Simulation summary

Task: estimate the binary-encounter-Bethe (BEB) theory on G0W0 levels//ωB97X-D3(BJ) result for gaseous GeH2(OH2) (name: aquadihydridogermanium) (remark: not checked against measurements).
Answer: total ionization cross section at an incident electron energy of 70 eV 7.69 Å², total ionization cross section at an incident electron energy of 100 eV 7.18 Å², total ionization cross section at an incident electron energy of 200 eV 5.42 Å², total ionization cross section at an incident electron energy of 500 eV 3.08 Å² and total ionization cross section at an incident electron energy of 1000 eV 1.84 Å²

Task: estimate the HSE06-D3(BJ)//r²SCAN+rVV10 result for the etch step (*Ge)2Ge(OH)2 + H2O(g) + H2O(g) → (*Ge)Ge(OH)3 + *GeH + H2O(g) (H2O breaking the Ge-Ge back bond, with a second H2O as the proton's relay; once the site has reacted with 1 H2O) on H-terminated Ge(111) (one H per surface Ge atom) (simulation box with 1.25 nm² in-plane area) (remark: its k-points omit Γ, so the gap may be too wide).
Answer: calculated E$_{g}$ of the thin slab before reaction, surface states included 1.88 eV, energy of the highest occupied state of the initial slab, referenced to vacuum -5.02 eV, LUMO level of the slab before the etch step (E$_{vac}$ = 0) -3.14 eV, calculated thin-slab band gap including surface states at the transition state 1.73 eV, calculated band gap E$_{g}$ of the thin slab after reaction (surface states included, any gas-phase product removed) 1.87 eV and highest occupied orbital energy ε$_{HOMO}$ of the slab relative to E$_{vac}$ (post-step, any volatile product removed) -4.98 eV

Task: estimate the B3LYP-D4/C-PCM result for intermediate 2 of the Si(OH)F$_{2}$-GeH$_{3}$ + OH⁻ reaction in water (Si–Ge scission, cluster model of SiGe) (3 further explicit waters, etchant at 1 mol/L, associative path; at this point: with the bond broken and a new group on the center).
Answer: Si(central)–Ge(leaving) bond length 4.200 Å

Task: estimate the transition-state theory on ωB97M(2)//PBE0-D3(BJ) result for the gas-phase reaction ZrCl3(OiPr) → ZrHCl3 + Me2CO (remark: not checked against measurements; the saddle lies below the separated products; a structure keeps a stray imaginary mode).
Answer: log10(k∞/s⁻¹) at 400 °C -1.8

Task: estimate the RPBE//rev-vdW-DF2 result for the reaction H2* → 2 H* on Al-terminated θ-CuAl2(001) precovered with 7.5 I per nm² (slab area 1.46 × 10⁻¹⁴ cm² per cell) (remark: the surface itself rearranges; the layer rearranges into a higher form than its reference, and a lower one may exist; may include a further rebuilding of the surface).
Answer: activation energy (E$_{a}$) relative to the adsorbed reactant state 1.47 eV, activation barrier for the back reaction starting from separately adsorbed products 1.07 eV, transition-state energy referenced to the vapor-phase reactant 1.49 eV and transition-state energy relative to that on the clean surface, both referenced to the gas phase 0.74 eV

Task: estimate the hybrid DFT (HSE06) result for the F-Ge pair (F$_\text{O}$–Ge$_\text{Al}$) in α-Al$_{2}$O$_{3}$ (charge -1, spin 1/2, about C1 symmetry, nucleus: O with 3 Al at 1.79 to 1.88 Å, 2.65 Å from the atom with the most spin) (remark: this charge is never the stable one).
Answer: ¹⁷O isotropic hyperfine coupling constant -37.6 MHz, anisotropic ¹⁷O hyperfine coupling constant b (A∥ = a + 2b) -4.87 MHz, nuclear quadrupole coupling constant of ¹⁷O 3.04 MHz, η$_{EFG}$ 0.64, atomic spin population (Voronoi partitioning) 0.044 electrons and s contribution to the site's PAW-sphere spin magnetisation 0.004 electrons

Q: What does ωB97M-V with measured sublimation enthalpies and rev-vdW-DF2's formation energy of the solid give for the reaction MoCl4(g) + 10/3 SiH3N(CH3)2(g) → MoSi2(s) + 4/3 SiCl3N(CH3)2(g) + 2 CH3NCH2(g) + 6 H2(g) (remark: this method missed its lab check)?
A: The enthalpy change of the reaction at 298 K is -3.15 eV.

Task: estimate the transition-state theory on PBEsol result for B/Pt(100) (single adatom) (remark: the same calculation in r2SCAN+rVV10 missed its lab check on barriers; the saddle lies beneath the surface; the prefactor is assumed, and may be tenfold off).
Answer: rate constant k$_{hop}$(25 °C) per path, easiest direction 1.6e-14 s⁻¹, rate constant k$_{hop}$(100 °C) per path, easiest direction 4.4e-09 s⁻¹, rate constant k$_{hop}$(250 °C) per path, easiest direction 0.0077 s⁻¹ and rate constant k$_{hop}$(400 °C) per path, easiest direction 23 s⁻¹

Q: What does DFT (r2SCAN) give for the La-Nb pair (La$_\text{Zr}$–Nb$_\text{Zr}$) in monoclinic ZrO$_{2}$ (most stable geometry for each charge state) (remark: not checked against measurements)?
A: The relaxation volume in charge state -1 with the Fermi level at the valence band maximum is 11.2 Å^3 and the relaxation volume in charge state -1 with the Fermi level at the conduction band minimum is 11.1 Å^3.

Task: estimate the r²SCAN molecular dynamics result for the recoil ejection of NH from the surface of initially bare β-Si3N4(10-10), then modified (added HF: 0.8 per nm²) (surface-normal impulse toward the vacuum on all of NH, linked to the slab by 2 N–Si bonds, its N located 2.06 Å below the uppermost atom, 1.32 nm² cell at 0 K) (remark: not checked against measurements).
Answer: outward translational energy of desorbed NH (estimated, 9.198 eV recoil) 0.41 eV, outward translational energy of desorbed NH (estimated, 9.419 eV recoil) 0.79 eV and outward translational energy of desorbed NH (estimated, 10.13 eV recoil) 1.98 eV

Q: What does r²SCAN+rVV10 give for Pt(MeCp)Me3 adsorbed on Si(100)-(2×1), with one NH2 and one H on each dimer, and every NH2 on the same side of the row (molecularly adsorbed at 0.85 per nm²) (remark: not checked against measurements)?
A: The adsorption energy E$_{ads}$ (negative = exothermic) is -0.67 eV.

Task: estimate the DFT (r2SCAN) result for an H atom (neighbours Ga at 1.51 Å (which has 3 O); nearest O at 2.65 and 2.67 Å; H at 2.10 Å) at an O vacancy holding two H (charge 0; as two H on metals; the missing O was bonded to 1 In and 2 Ga; nearest metals Ga at 2.1 Å, In at 2.1 Å, Ga at 2.4 Å, Ga at 3.2 Å and In at 3.7 Å) in amorphous oxide with a metal composition of In:Ga:Zn = 3:2:1 (remark: such values missed their lab check, which had only other elements; a learned potential made the glass).
Answer: ²H quadrupole coupling C_Q (eQV_zz/h) 0.086 MHz and quadrupolar asymmetry 0.04

Task: estimate the optB88-vdW//rev-vdW-DF2 result for the reaction Rh(EtCp)(CO)2* → Rh(cyclo[C(CHCH3)CHCHCHCH])(CO)2* + H* on Rh(111) precovered with 7.6 CO per nm² (1.57 nm² cell) (remark: the same calculation in rev-vdW-DF2 missed its lab check on clean surfaces' barriers; any barrier to entering the layer is left out).
Answer: transition-state energy referenced to the vapor-phase reactant -2.28 eV

Task: estimate the DFT (r2SCAN) result for Te on As's site next to a vacancy of As in zinc-blende GaAs (space group F-43m) (charge +2).
Answer: Bader effective charge of an individual Ga atom at a distance of 1.6 Å from the defect center 0.38 e, Ga Bader charge (mean of 2 atoms, 3.4 Å from defect centre) 0.65 e, As Bader charge (mean of 2 atoms, 3.4 Å from defect centre) -0.67 e, Ga Bader charge (mean of 2 atoms, 3.5 Å from defect centre) 0.61 e, As Bader charge (mean of 2 atoms, 3.6 Å from defect centre) -0.65 e and Bader effective charge of an individual Ga atom at a distance of 3.8 Å from the defect center 0.49 e

Task: estimate the transition-state theory on r²SCAN+rVV10 result for the reaction O-H* + O-SnI3* → (O)2SnI2* + HI (later ligand exchange; following O-H* + SnI4 → O-SnI3* + HI; the grafted Sn is bonded to one O of the surface) on non-crystalline SiO$_{2}$ bearing 4.1 surface OH groups per nm² (simulation box cross-sectional area: 1.45 nm2) (remark: this method missed its lab check on barriers; one patch of a glass that a learned potential made).
Answer: log₁₀[k(100 °C)/s⁻¹] for the barrier-crossing step -4.7, log₁₀[k(200 °C)/s⁻¹] for the barrier-crossing step -1.0, log₁₀[k(300 °C)/s⁻¹] for the barrier-crossing step 1.4 and log₁₀[k(400 °C)/s⁻¹] for the barrier-crossing step 3.1

Task: estimate the B3LYP-D4/C-PCM result for the second intermediate minimum along the reaction coordinate for Si–N scission by H$_{3}$PO$_{4}$ in the water-solvated silicon nitride model cluster SiF$_{3}$-NHSiH$_{3}$ (1 further explicit water, etchant at 1 mol/L, associative path; at this point: adduct).
Answer: Si(central)–N(leaving) bond length 1.938 Å, length of the new Si-O bond 1.668 Å and angle subtended at the central atom by the added group and the leaving group 87 degrees